Crystal, Space group, Case, Functional, Remark, Result
a free-standing (100) film of 6 cation layers cut from non-polar orthorhombic (Pbcn) ZrO2, -, "indexed on a 5.0 × 5.6 × 5.2 Å cell, with 1 H2O taken up on each face per 29 Å² cell", one-shot HSE06 on r2SCAN+rVV10 orbitals and geometries, not checked against measurements; the Pbcn crystal isn't quite a minimum; sensitive to the arrangement of H, "ionization energy shift with respect to the bare film (referenced to the bulk band edge, average of both faces) -0.93 eV"
amorphous form of InGaZnO4, -, "O atom (bonded to 1 In, 1 Ga and 2 Zn; 3.09 Å from the defect) at an O vacancy (charge 0; the missing O was bonded to 1 In, 1 Ga and 2 Zn; nearest metals Ga at 1.5 Å, Zn at 1.7 Å, In at 2.3 Å, Zn at 2.6 Å and Zn at 3.3 Å)", r²SCAN, such values missed their lab check; a learned potential made the glass, ¹⁷O C_Q 2.35 MHz; EFG asymmetry parameter η 0.23
•Ga≡N3 defect near the interface of SiO2 on polar-face Al0.25Ga0.75N, -, "0.6 Å into the Al0.25Ga0.75N from interface 1, the metal face, (0001), of Al0.25Ga0.75N against SiO2, total charge 0, reaction: Ga• + HF → Ga-F + H", LC-ωPBE, "one path at one site in one model; the released atom ends up bonded, not free; an end point may not be fully relaxed; more than one step, with one saddle converged; no saddle lies above both ends; not checked against measurements", "ETS − E(DB⁰) − E(HF, gas) -0.46 eV"
the gas-phase dissociation Mg(O2CH)2 → Mg(O2CH) + O2CH, -, -, r2SCAN-D4//ωB97X-D3(BJ), not checked against measurements, BDE(0 K) 5.27 eV
"self-trapped holes (peroxide, charge state +2) in amorphous In-Ga-O (In:Ga = 1:2)", -, "on atoms within a few angstroms of one oxygen site at the valence band top, originally bonded to gallium at 1.87 Å and indium at 2.02 and 2.05 Å", HISS, "a learned potential made the glass; not checked against measurements, and a related check on crystals missed; a single hole may be bound too weakly; one site in one model", correlation energy U including structural relaxation -1.51 eV
amorphous 2:1:1 indium-gallium-zinc oxide, -, "O atom (bonded to 3 In; 3.27 Å from the defect) at an O vacancy holding one H (charge +1; as H on metal; the missing O was bonded to 1 In, 1 Ga and 1 Zn; nearest metals Ga at 1.8 Å, In at 2.3 Å, Zn at 2.6 Å, Ga at 3.3 Å and Zn at 3.5 Å)", HSE06 on r2SCAN geometries, such values missed their lab check; a learned potential made the glass, ¹⁷O C_Q 4.78 MHz
amorphous SiO2 with 4.1 OH/nm², -, "reaction OH* + EtSH → SEt* + H2O (surface group's replacement), in-plane supercell area 1.45 nm²", RPBE//r2SCAN+rVV10, not checked against measurements; one patch of a glass that a learned potential made, "E_ads of the unreacted molecule (negative = bound) -0.13 eV; energy of the separated products relative to the separated reactants 0.70 eV; reaction energy for the lowest-energy site found, between separated reactants and separated products 0.55 eV; reaction energy from separated reactants to adsorbed products, before desorption 0.69 eV; ΔE_des of the gaseous product 0.02 eV"
NiSi, "Pnma, No. 62", Li interstitial defect (Li_i), r²SCAN, -, net Bader charge of lithium 0.77 e; local magnetic moment on Li 0.0 μ_B; defect relaxation volume 9.5 Å3; shortest Li-Si interatomic distance 2.13 Å; shortest Li-Ni interatomic distance 2.16 Å